Q: What does HSE give for hydrogen interstitial (H_i) in a-In-Sn-Zn-O with In:Sn:Zn = 1:1:1 (EF at the CBM, referenced to ½H2) (remark: a learned potential made the glass; not checked against measurements)?
A: The std. dev. over samples of E_f at the most stable site, charge +1 is 0.14 eV and the inter-sample SD of ΔEf at the energetically preferred site in the -1 charge state (only the hydride included in the -1 state) is 0.25 eV.